First-principles data

With r²SCAN+rVV10, we obtain for AlHBr$_4$ (C2/c) a hole effective mass at 2° from the a axis of 1.0 mₑ, an effective hole mass along a direction tilted 2° from the normal to the a–b plane of 2.4 mₑ and a m*$_h$,b of 42 mₑ.

Calculations on RbSrNbSe4 (P21/m) with r²SCAN+rVV10 yield a m*$_h$,b of 0.46 mₑ, a hole effective mass at 18° from the a axis of 2.2 mₑ and an effective hole mass along a direction tilted 18° from the normal to the a–b plane of 9.2 mₑ.

Calculations on sodium tetrabromogallate (Pnma) with r²SCAN+rVV10 yield a m*$_h$,b of 1.3 mₑ, a m$_h$* along c of 5.3 mₑ and a m$_h$* (∥ a) of 17 mₑ.

Calculations on Mg$_8$Mn$_3$O$_{11}$ (magnesium manganese oxide) (R-3m) with r²SCAN+U yield an effective mass of holes in the a–b plane of 6.0 mₑ.

Calculations on C$_{19}$H$_{15}$N$_3$O (P-1) with r²SCAN+rVV10 yield an effective hole mass along a direction tilted 16° from the normal to the a–b plane of 6.1 mₑ and a hole effective mass at 13° from the a axis of 38 mₑ.

With r²SCAN+U, we obtain for Na$_2$MnF$_5$ (sodium manganese fluoride) (P2$_1$/c) a m$_h$* (∥ a) of 5.5 mₑ.

Calculations on BaCuScSe$_3$ (barium copper scandium selenide) (Cmcm) with r²SCAN yield a m$_h$* (∥ a) of 0.32 mₑ, a m$_h$* along c of 0.94 mₑ and a m*$_h$,b of 1.6 mₑ.

Calculations on C8H10Cd2N4O10S (P-1) with r²SCAN+rVV10 yield an effective hole mass along a direction 4 degrees from the crystallographic b axis of 7.2 mₑ.

With r²SCAN+U, we obtain for (VO)$_3$(AsO$_4$)$_2$·2H$_2$O (P-1) a hole mass 23° off [1−10] of 4.3 mₑ and a hole mass 2° off [110] of 20 mₑ.

Calculations on RbTiSbO$_4$ (P2$_1$/m) with r²SCAN yield a hole effective mass perpendicular to the ab plane of 1.1 mₑ, a m$_h$* (∥ a) of 2.5 mₑ and a m*$_h$,b of 4.4 mₑ.

Calculations on Dy3TmS6 (R-3) with r²SCAN+rVV10 yield an effective mass of holes in the a–b plane of 1.0 mₑ and a m$_h$* along c of 1.8 mₑ.

With r²SCAN, we obtain for LiBeF3 (C2/c) an effective hole mass m$_h$ parallel to [10−1] of 2.0 mₑ, a m*$_h$,b of 19 mₑ and an effective hole mass along a direction tilted 25° from the normal to the a–b plane of 22 mₑ.

With r²SCAN, we obtain for CsAmW$_2$O$_8$ (cesium americium tungsten oxide) (C2/c) a m*$_h$,b of 41 mₑ and an effective hole mass along a direction tilted 15° from the normal to the a–b plane of 49 mₑ.

Calculations on Tl$_3$CuCd$_2$F$_9$ (thallium copper cadmium fluoride) (C2/m) with r²SCAN yield a hole effective mass at 10° from the a axis of 2.1 mₑ, a m*$_h$,b of 9.1 mₑ and an effective hole mass along a direction tilted 10° from the normal to the a–b plane of 12 mₑ.

Calculations on K$_2$SrHfTe$_4$ (potassium strontium hafnium telluride) (P2/m) with r²SCAN+rVV10 yield a m*$_h$,b of 0.19 mₑ, a m$_h$* (∥ a) of 0.70 mₑ and a hole effective mass perpendicular to the ab plane of 2.1 mₑ.

Calculations on ZnTlSb (zinc thallium antimonide) (Pnma) with r²SCAN+rVV10 yield a m$_h$* (∥ a) of 0.25 mₑ, a m$_h$* along c of 0.29 mₑ and a m*$_h$,b of 0.33 mₑ.